At the DFT (PBEsol) level, Cd₂SnGeP₂Bi₂ in C2 shows a formation enthalpy of 0.08 eV per atom.
At the DFT (PBEsol) level, CaPb₂Te₃ in C2/c shows a formation enthalpy of -0.79 eV per atom.
According to TM, HgGeO₃ in R-3c (remark: doubtful: it includes the strain energy of another functional's geometry) has a formation enthalpy of -1.16 eV per atom.
At the DFT (PBEsol) level, CsLaCdSe₃ in Cmcm shows a formation enthalpy of -1.40 eV per atom.
According to MACE-MPA-0 (machine-learned potential), Ta₃Co₃Al₂ in R32 has a formation enthalpy of -0.16 eV per atom.
According to PET-OMat-S (machine-learned potential), SrCo2Ga5 in Immm has a formation enthalpy of -0.33 eV per atom.
At the MACE-MPA-0 (machine-learned potential) level, MgCdY₆In₄ in P4/mmm shows a formation enthalpy of -0.43 eV per atom.
At the SevenNet-l3i5 (machine-learned potential) level, TaSn₂S₄Se₂ in P3m1 (remark: doubtful: it includes the strain energy of another functional's geometry) shows a formation enthalpy of -0.34 eV per atom.